Computed values

Q: What does r²SCAN, on the structure from r²SCAN give for LaTeF (P6₃/mmc, hexagonal)?
A: The optical relative permittivity at the r²SCAN level is 7.10.

Q: What does r²SCAN, on the structure from HSEsol give for Ga₂SnTe (I4̄2d, tetragonal)?
A: The optical relative permittivity at the r²SCAN level is 15.85.

Task: estimate the r²SCAN, on the structure from HSEsol result for ordered In₀.₂₅Al₀.₇₅Sb (P4̄3m, cubic).
Answer: optical relative permittivity at the r²SCAN level 10.84

Q: What does r²SCAN, on the structure from B3LYP give for Cu₂SiSe₂S (Cmc2₁, orthorhombic)?
A: The optical relative permittivity at the r²SCAN level is 8.76.

Task: estimate the r²SCAN, on the structure from r²SCANh result for ordered Cd₀.₅Zn₀.₅Te₀.₇₅Se₀.₂₅ (C2, monoclinic).
Answer: optical relative permittivity at the r²SCAN level 7.48

Q: What does r²SCAN, on the structure from r²SCANh give for Ag₂CdSiTe₄ (I4̄2m, tetragonal)?
A: The optical relative permittivity at the r²SCAN level is 9.24.

Task: estimate the r²SCAN, on the structure from r²SCANh result for ordered CdSn₀.₅Ge₀.₅P₂ (I4̄, tetragonal).
Answer: optical relative permittivity at the r²SCAN level 10.65

Measurements on AlSb (F-43m) find an electronic permittivity of 10.24 (cubic).
Q: What does r²SCAN, on the structure from HSEsol give for AlSb?
A: The optical relative permittivity at the r²SCAN level is 10.07.